Simulation summary

At the r2SCAN-L level, Ti<sub>3</sub>Mo<sub>2</sub>Ni [P4/mmm, No. 123] shows a D(E) averaged from about 0.4 eV below to about 0.4 eV above E<sub>F</sub> of 1.114 states/eV per atom.
At the hybrid DFT (HSE06) level, sulfur at the phosphorus position (S<sub>P</sub>) in BaIr<sub>8</sub>P<sub>4</sub> [P-1, No. 2] (site fraction 1/8) shows a D(E) averaged from about 0.4 eV below to about 0.4 eV above E<sub>F</sub> of 0.278 states/eV per atom.
At the DFT (r2SCAN) level, hafnium at the niobium position (Hf<sub>Nb</sub>) in beta-Nb<sub>2</sub>C (site fraction 1/18) shows a D(E) averaged from about 0.4 eV below to about 0.4 eV above E<sub>F</sub> of 0.482 states/eV per atom.
At the hybrid DFT (HSE06) level, mercury at the gallium position (Hg<sub>Ga</sub>) in Hf<sub>2</sub>GaAs<sub>3</sub> [P-4m2, No. 115] (site fraction 1/8) shows a D(E) averaged from about 0.4 eV below to about 0.4 eV above E<sub>F</sub> of 0.279 states/eV per atom.
According to DFT (r2SCAN), ordered HfS<sub>0.5</sub>Te<sub>1.5</sub> [Pm, No. 6] has a D(E) averaged from about 0.4 eV below to about 0.4 eV above E<sub>F</sub> of 0.148 states/eV per atom.
According to HISS, a neutral zirconium-on-germanium antisite defect (Zr<sub>Ge</sub>) in Zr<sub>5</sub>Ge<sub>3</sub>N [P6<sub>3</sub>/mcm, No. 193] (36-site supercell) has a D(E) averaged from about 0.4 eV below to about 0.4 eV above E<sub>F</sub> of 0.372 states/eV per atom.
According to hybrid DFT (HSE06), copper at the zinc position (Cu<sub>Zn</sub>) in YZnGe [P6<sub>3</sub>/mmc, No. 194] (site fraction 1/12) has a D(E) averaged from about 0.4 eV below to about 0.4 eV above E<sub>F</sub> of 0.176 states/eV per atom.
According to DFT-PBEsol, copper at the magnesium position (Cu<sub>Mg</sub>) in MgAg<sub>2</sub>TeSe<sub>4</sub> [Imma, No. 74] (site fraction 1/4) has a D(E) averaged from about 0.4 eV below to about 0.4 eV above E<sub>F</sub> of 0.342 states/eV per atom.
At the DFT-PBEsol level, AgRh<sub>3</sub>NiPt<sub>4</sub> [Fmm2, No. 42] shows a D(E) averaged from about 0.4 eV below to about 0.4 eV above E<sub>F</sub> of 1.524 states/eV per atom, a spin polarisation in the vicinity of the Fermi level of -10.36 %, a maximum local spin moment of 0.718 μ_B and an enthalpy of mixing ΔH<sub>mix</sub> from the Fmm2 end members AgRh<sub>3</sub>Pt<sub>5</sub> and AgRh<sub>3</sub>Ni<sub>5</sub> of -6.364 meV/atom.
According to r2SCAN+D3(BJ), hexagonal Sb2Te [P-3m1] has a D(E) averaged from about 0.4 eV below to about 0.4 eV above E<sub>F</sub> of 0.156 states/eV per atom.
According to optB86b-vdW, a neutral vacancy on the gallium sublattice (V<sub>Ga</sub>) in GaAl<sub>5</sub> [P-3m1, No. 164] (24-site supercell) has a D(E) averaged from about 0.4 eV below to about 0.4 eV above E<sub>F</sub> of 0.400 states/eV per atom.
At the DFT (r2SCAN) level, a neutral In vacancy (site 2 of 3) in Cu2In3Ga [P-4m2] (24-atom cell) shows a D(E) averaged from about 0.4 eV below to about 0.4 eV above E<sub>F</sub> of 0.354 states/eV per atom.
According to HSE12s, CoTeS<sub>2</sub> [R-3m, No. 166] has a D(E) averaged from about 0.4 eV below to about 0.4 eV above E<sub>F</sub> of 0.215 states/eV per atom.
At the DFT (r2SCAN) level, niobium at the vanadium position (Nb<sub>V</sub>) in V<sub>4</sub>Al<sub>5</sub> [I4/mmm, No. 139] (site fraction 1/12) shows a D(E) averaged from about 0.4 eV below to about 0.4 eV above E<sub>F</sub> of 0.643 states/eV per atom.
According to DFT-PBEsol, Zr<sub>2</sub>ScPt<sub>3</sub>Zn<sub>3</sub> [Amm2, No. 38] has a D(E) averaged from about 0.4 eV below to about 0.4 eV above E<sub>F</sub> of 0.661 states/eV per atom, a frequency of the highest optical mode at Γ in the computed cell of 222.6 cm⁻¹ and an enthalpy of mixing ΔH<sub>mix</sub> from the P-62m end members ScPtZn and ZrPtZn of 2.789 meV/atom.
At the DFT (LDA) level, aluminum at the silicon position (Al<sub>Si</sub>) in Ti<sub>5</sub>Si<sub>2</sub>Bi [Fmmm, No. 69] (site fraction 1/8) shows a D(E) averaged from about 0.4 eV below to about 0.4 eV above E<sub>F</sub> of 1.106 states/eV per atom.